First-principles data

Formula, Case, Method, Remark, ΔE_TS relative to the clean surface (gas-phase reference for both) [eV]
reaction Ru(PhEt)(chd)* → Ru(chd)* + PhEt* on Ru(10-15) precovered with 11.8 H per nm², "1.69 nm² cell, PhEt: ethylbenzene, chd: 1,3-cyclohexadiene", r²SCAN+rVV10//rev-vdW-DF2, "the same calculation in rev-vdW-DF2 missed its lab check on clean surfaces' barriers; the barrier may be too high, as the path starts above the reactants' lowest state; the clean surface's value is doubtful", 2.13